Calculated properties

With PET-MAD-S 1.6 (machine-learned potential), we obtain for N3PTi (Amm2) a compression modulus of 174 GPa. Calculations on GaAs (gallium(III) arsenide) with PBEsol+D3(BJ) yield a compression modulus of 72 GPa. When GaAs (F-43m) is measured, the bulk modulus is 76.9 GPa.